{"formula": "InIr₂Mg", "sg": "Fm3̄m", "case": "(110)-oriented surface, t_film = 8.9 Å", "xc": "HISS", "remark": "doubtful: it includes the strain energy of another functional's geometry", "surface energy [J/m²]": 2.03}
{"formula": "La₂Sr", "sg": "P3̄m1", "case": "(101̄1)-oriented surface, t_film = 12.4 Å", "xc": "SevenNet-0 (machine-learned potential)", "surface energy [J/m²]": 0.21}
{"formula": "AgPdO₂", "sg": "C2/m", "case": "(100)-oriented surface, t_film = 17.2 Å", "xc": "WC", "remark": "doubtful: it includes the strain energy of another functional's geometry", "surface energy [J/m²]": 1.10}
{"formula": "tetragonal ReCaBa₂O₆", "case": "(100)-oriented surface, t_film = 11.8 Å", "xc": "optB88-vdW", "remark": "doubtful: it includes the strain energy of another functional's geometry", "surface energy [J/m²]": 1.26}
{"formula": "YGeS", "sg": "I4/mmm", "case": "(100) surface, 5.6 Å film", "xc": "vdW-DF3-opt2", "remark": "doubtful: it includes the strain energy of another functional's geometry", "surface energy [J/m²]": 1.28}
{"formula": "AlGa₂As₃", "sg": "C2", "case": "(100)-oriented surface, t_film = 18.0 Å", "xc": "PBEsol+D3", "remark": "doubtful: it includes the strain energy of another functional's geometry", "surface energy [J/m²]": 0.98}
{"formula": "TaCrC₂", "sg": "P4/mmm", "case": "(110)-oriented surface, t_film = 10.8 Å", "xc": "HSE", "remark": "doubtful: it includes the strain energy of another functional's geometry", "surface energy [J/m²]": 1.99}
{"formula": "In₂CuNi₂", "sg": "P3m1", "case": "(112̄0)-oriented surface, t_film = 4.2 Å", "xc": "HSE", "remark": "doubtful: it includes the strain energy of another functional's geometry", "surface energy [J/m²]": 1.08}
{"formula": "CrKS₂", "sg": "P3̄m1", "case": "(101̄0)-oriented surface, t_film = 9.3 Å", "xc": "HSE12", "remark": "doubtful: it includes the strain energy of another functional's geometry", "surface energy [J/m²]": 0.49}
{"formula": "Ag₅Pt", "sg": "P6̄2m", "case": "(101̄0)-oriented surface, t_film = 4.3 Å", "xc": "HSE", "remark": "doubtful: it includes the strain energy of another functional's geometry", "surface energy [J/m²]": 0.90}
{"formula": "InZn₂Sb₂", "sg": "P3̄m1", "case": "(112̄0)-oriented surface, t_film = 4.3 Å", "xc": "HSE", "remark": "doubtful: it includes the strain energy of another functional's geometry", "surface energy [J/m²]": 0.35}
{"formula": "Ti₂Te₃", "sg": "C2/m", "case": "(100)-oriented surface, t_film = 6.0 Å", "xc": "HSE", "remark": "doubtful: it includes the strain energy of another functional's geometry", "surface energy [J/m²]": 0.05}
{"formula": "AgPt₄", "sg": "R3̄m", "case": "(0001)-oriented surface, t_film = 11.6 Å", "xc": "optPBE-vdW", "remark": "doubtful: it includes the strain energy of another functional's geometry", "surface energy [J/m²]": 1.64}
{"formula": "B8 BaO", "case": "(101̄0)-oriented surface, t_film = 16.2 Å", "xc": "SevenNet-0+D3(BJ) (machine-learned potential)", "surface energy [J/m²]": 0.70}
{"formula": "Ag₂SrTe₂", "sg": "C2/c", "case": "(001)-oriented surface, t_film = 6.8 Å", "xc": "PET-OMAD-S (machine-learned potential)", "surface energy [J/m²]": 0.11}
{"formula": "RbHS", "sg": "P2₁/m", "case": "(010)-oriented surface, t_film = 20.2 Å", "xc": "PBEsol+D3(BJ)", "remark": "doubtful: it includes the strain energy of another functional's geometry", "surface energy [J/m²]": 0.33}
{"formula": "Fe2CoPtNi2", "sg": "P4mm", "case": "(110) surface, 5.5 Å film", "xc": "GGA-PBEsol", "surface energy [J/m²]": 2.54}
{"formula": "CdPb₄STe₄", "sg": "R3̄m", "case": "(112̄0)-oriented surface, t_film = 8.8 Å", "xc": "PET-OMAD-S (machine-learned potential)", "surface energy [J/m²]": 0.26}
{"formula": "TaKO₃", "sg": "R3̄", "case": "(112̄0)-oriented surface, t_film = 8.1 Å", "xc": "HSE", "surface energy [J/m²]": 0.53}
{"formula": "Sc5Bi", "sg": "Cmmm", "case": "(100) surface, 8.9 Å film", "xc": "r²SCAN", "surface energy [J/m²]": 1.05}
{"formula": "SnAu₂Lu₂", "sg": "P4₂/mnm", "case": "(100)-oriented surface, t_film = 11.6 Å", "xc": "GGA-PBEsol", "surface energy [J/m²]": 1.43}
{"formula": "AlCu₄", "sg": "I4/m", "case": "(101)-oriented surface, t_film = 9.2 Å", "xc": "r²SCAN", "surface energy [J/m²]": 1.85}
{"formula": "Sn₂Sc₆O", "sg": "Fm3̄m", "case": "(111)-oriented surface, t_film = 15.3 Å", "xc": "r²SCAN", "surface energy [J/m²]": 1.19}
{"formula": "CsBrF₆", "sg": "R3̄m", "case": "(112̄0)-oriented surface, t_film = 8.6 Å", "xc": "PBEsol+D3", "remark": "doubtful: it includes the strain energy of another functional's geometry", "surface energy [J/m²]": 0.24}